Simulation summary

SrAl2HfO6 (R32) by RPBE (remark: doubtful: it includes the strain energy of another functional's geometry) => formation energy -2.72 eV per atom
WSnSeTe3 (P3m1) by vdW-DF (remark: doubtful: it includes the strain energy of another functional's geometry) => formation energy 0.16 eV per atom
SnSi3O8 (Fmm2) by SevenNet-0 (machine-learned potential) => formation energy -2.43 eV per atom
HfSnS2Se2, sheet by PET-OMat-S (machine-learned potential) => formation energy -0.85 eV per atom
Sc3FeBC3 (Cm) by GGA-PBE => formation energy -0.46 eV per atom
Pb2LaTaO6 (R-3) by PW91 => formation energy -2.49 eV per atom
zinc-blende GaAs (F-43m) by GGA-PBEsol => formation energy -0.31 eV per atom; vs measured: formation enthalpy -17.7 kcal/mol (298 K)
vanadium diphosphide (VP2) (C2/m) by SevenNet-0 (machine-learned potential) => formation energy -0.64 eV per atom
ordered NiSe0.5Te0.5 (P-3m1) by GGA-PBEsol (remark: doubtful: it includes the strain energy of another functional's geometry) => formation energy -0.19 eV per atom
Zn2HfSiO6 (R3) by r²SCAN (remark: doubtful: it includes the strain energy of another functional's geometry) => formation energy -2.61 eV per atom
Ti7TaSiC3 (Cm) by GGA-PBEsol => formation energy -0.47 eV per atom
ordered Sc0.875Al0.125N (C2/m) by SevenNet-0 (machine-learned potential) => formation energy -1.84 eV per atom
Sb4NCl (P3m1) by rev-vdW-DF2 => formation energy 0.15 eV per atom
vanadium nitride (VN) (P63mc) by PET-OMat-S (machine-learned potential) => formation energy -0.85 eV per atom; vs measured: VN (face centred cubic, Fm-3m): formation enthalpy -218 kJ/mol
MnPtS2 (P-3m1) by GGA-PBE (remark: not the ground state) => formation energy -0.22 eV per atom
ordered NiGe0.5Si0.5 (Pmn21) by PET-OMat-S (machine-learned potential) => formation energy -0.38 eV per atom
Ge2SiC (P-6m2) by r2SCAN+rVV10 => formation energy 1.26 eV per atom
Sc3InAl2N6 (Amm2) by PET-MAD-S 1.6 (machine-learned potential) => formation energy -1.49 eV per atom
CoAl3 (R-3m) by MACE-MPA-0 (machine-learned potential) => formation energy -0.17 eV per atom; vs measured: CoAl3 (phase not stated): formation enthalpy -36.4 kcal/mol, or -0.395 eV/atom (298 K)
LaRhGa3 (I4mm) by GGA-PBEsol => formation energy -0.72 eV per atom
FePb2TaO6 (Fm-3m) by GGA-PBE (remark: not the ground state) => formation energy -1.75 eV per atom
Er4Mn3Sn8 (Pmm2) by GGA-PBE => formation energy -0.21 eV per atom
NbTi2MoS8 (P-6m2) by PBE+D3(BJ) => formation energy -1.16 eV per atom
KNa4AuSb2 (R-3m) by GGA-PBEsol => formation energy -0.44 eV per atom